With HISS, we obtain for V_O near the interfaces of SiO₂ on polar-terminated GaN (GaN(0001)/a-SiO₂, Ga face, interface 1, distance 1.2 Å into a-SiO₂) (remark: one site in one model; a metastable level in HSE06; the same calculation in HSE06 missed its lab check) a transition level above valence band of GaN (+2/+1) of 3.07 eV and a transition level above valence band of GaN (+1/0) of 2.73 eV.

With HSE06 ΔSCF on r2SCAN+rVV10 geometries, we obtain for a C atom (bonded to 2 F and C, and to O of the surface) of intact adsorbed hexafluorobutadiene on bare monoclinic-phase HfO₂ (001) substrate (surface coverage 0.95 nm⁻²) (remark: its lab check passed, but had no case like this; the surface is metastable, as it has a lower form; at best metastable, as a reacted form is lower; a bond of the surface opens; less sure, as electrons probably drifted into a level that the hole pulls down) a core-level C 1s binding energy (from the vacuum level of the adsorbate-free surface, calibrated to one measured line) of 297.02 eV.

With RPBE on r2SCAN geometries, we obtain for vacancy-mediated migration of Bi in gold in Fm3̄m, no. 225 (on the Au sublattice, in a pair with one Au vacancy) (remark: the same calculation in r2SCAN missed its lab check on differences between solutes) an activation energy of diffusion with equilibrium vacancies of 0.54 eV and an activation energy of diffusion at a fixed vacancy concentration of 0.25 eV.

Calculations on an O atom (bonded to 2 In and 2 Zn; 2.76 Å from the defect) at an O vacancy holding two H (charge +2; as one H on metal and a hydroxyl; the missing O was bonded to 2 In and 2 Zn; nearest metals Zn at 2.2 Å, In at 2.2 Å, Zn at 2.3 Å, In at 2.6 Å and In at 2.9 Å) in amorphous In-Zn oxide (In:Zn = 2:1) with r²SCAN (remark: such values missed their lab check; a learned potential made the glass; includes a lasting rearrangement of the glass) yield a quadrupole coupling C_Q of ¹⁷O of -3.02 MHz and a field-gradient asymmetry η of 0.10.

Calculations on an Al atom (bonded to 1 C at 2.17 Å, 5 Ti at 2.90 to 3.06 Å and 1 Hf at 3.33 Å; bonded to the added C; in the electrode's outer plane) at C on O's site (0.4 Å outside the electrode's outer plane) in a stack of amorphous HfO2 between Ti3AlC(001) electrodes with r2SCAN ΔSCF (remark: atoms' shifts narrowly missed their lab check; one small model of the interface; includes a wider rearrangement of the stack; atoms move off their sites; the stack's own moments are left out; the frozen core made Al's shifts 12% off in test molecules) yield a core-level Al 2p binding-energy shift (relative to the same atom without the defect) of -0.26 eV.

Calculations on the reaction N2H4* → NH2NH* + H* on Ru(0001) precovered with 2.9 PF3 per nm² (1.02 nm² cell) with harmonic transition-state theory on rev-vdW-DF2 (remark: this method missed its lab check on clean surfaces' barriers) yield a log10 of the forward rate constant in s⁻¹ (200 °C) of 5.0, a log10 of the forward rate constant in s⁻¹ (300 °C) of 6.5, a log10 of the forward rate constant in s⁻¹ (400 °C) of 7.5 and a log10 of the backward rate constant in s⁻¹ (300 °C, per site at unit coverages) of 0.6.

Calculations on tetragonal (P42/nmc) Hf0.75Zr0.25O2 with Mg on 6.25% of the cation sites and compensating vacancies on 3.12% of the O sites (stress-free, one quasi-random Hf23Zr7Mg2O62 cell) with r²SCAN (remark: the same calculation in r2SCAN+rVV10 missed its lab check; the tetragonal cell is distorted, and is tetragonal only on average) yield a mean static permittivity (at fixed strain) of 30.2, a lowest principal static permittivity (at fixed strain) of 19.9, a middle principal static permittivity (at fixed strain) of 31.5 and a highest principal static permittivity (at fixed strain) of 39.2.

With optB86b-vdW, we obtain for a bilayer of α-In2Se3-type In2S3 (fourfold side down) on α-In2Se3-type In2S3 (fourfold side up) sliding from AcBbA BcCaB to AcBbA CaAbC stacking (at +4% biaxial strain, sites lettered from the bottom, anions in capitals) (remark: the same calculation in r2SCAN+rVV10 missed its lab check) a width of a shear domain wall (Frenkel-Kontorova model) of 2.81 nm.

Calculations on the complex formed by a Ti substitutional on Hf and a vacancy on the O sublattice in hafnium silicate in I4₁/amd, no. 141 (charge +1, spin 1/2, about Cs symmetry, nucleus: O with 1 Si at 1.62 Å, 1 Hf at 2.09 Å and 1 Ti at 2.16 Å, 2.16 Å from the atom with the most spin, mean of 2 alike) with DD-PBE0 on HSE06 geometries (remark: the sign means little, as η is near 1) yield a quadrupole coupling eQVzz/h of ¹⁷O of -2.78 MHz.

With r2SCAN+rVV10, we obtain for (0001)-oriented α-quartz SiO₂ with 2 Cl in place of each of 1.4 O atoms per nm² of its originally bare, siloxane-bridged surface (surface unit cell of 1.44 nm²) (remark: a rebuilt layer, which a real surface needn't reach; from a provisional projection) a mean Cl-Si ICOHP (added Cl bonded to 1 Si) of -8.24 eV and a mean Cl-Si bond order ICOBI (added Cl bonded to 1 Si) of 0.92.

Calculations on an ordered alloy formed by replacing 1 out of every 8 Ti atoms with Hf in titanium nitride in Fm3̄m, no. 225 (neutral Ti7HfN8 cell of symmetry Fm-3m, in tension along [100], other stresses relaxed) with r²SCAN yield a volume change (at 13.8% tensile strain) of 9.3 %, a volume change (at 15% tensile strain) of 10.1 % and a volume change (at 17.5% tensile strain) of 11.8 %.

With LC-ωPBE-D3(BJ)/SMD//B3LYP-D4, we obtain for the reaction of HF with H₃O⁺ in water that breaks the Si-O bond of Si(C₂H₅)(CH₃)₂-OSiH₃ (cluster model of a silylated oxide or low-k film) (with 3 extra waters treated explicitly, 1 mol L⁻¹ preassembled etchant, direct pathway involving no adduct) (remark: this method missed its lab check; the change with temperature is unreliable) a log10 of the Eyring rate per bond in s⁻¹ (80 °C, 1 mol/L of preassociated etchant) of -1.1.

With HSE06, we obtain for the complex formed by a N substitutional on O and a vacancy on the O sublattice in cubic yttrium oxide (charge +2, spin 1/2, about C1 symmetry, nucleus: N with 4 Y at 2.21 to 2.89 Å, part of the defect and with the most spin) a principal ¹⁴N hyperfine value (smallest in size) of -21.0 MHz, a principal ¹⁴N hyperfine value (middle in size) of -21.6 MHz, a principal ¹⁴N hyperfine value (largest in size) of 86.8 MHz and a core-polarization part of the isotropic ¹⁴N hyperfine coupling of -37.7 MHz.

Calculations on a Zn substitutional on Sn in rutile tin dioxide in P4₂/mnm, no. 136 (charge -1, spin 1/2, about Cs symmetry, nucleus: Sn with 6 O at 2.06 to 2.07 Å, 3.72 Å from the atom with the most spin) with DD-PBE0 on HSE06 geometries yield a net spin on the atom (in its Voronoi cell) of 0.000 electrons.

With r2SCAN with HSE06 band edges, we obtain for a B interstitial in MgZn₃Se₄ in P4̄3m, no. 215 (ordered phase of the alloy) (remark: a lower state may be missing) a highest stable charge of 3 e and a lowest stable charge of -1 e.

With HSE06 on r2SCAN geometries, we obtain for an O atom (bonded to 2 In and 1 Ga; 3.72 Å from the defect) at interstitial H (charge +1; as a hydroxyl; nearest metals Ga at 2.4 Å, In at 2.6 Å, In at 2.7 Å, In at 2.8 Å and In at 3.1 Å) in amorphous In-Ga-O with In:Ga = 3:1 (remark: such values missed their lab check; a learned potential made the glass) a quadrupole coupling C_Q of ¹⁷O of 5.12 MHz.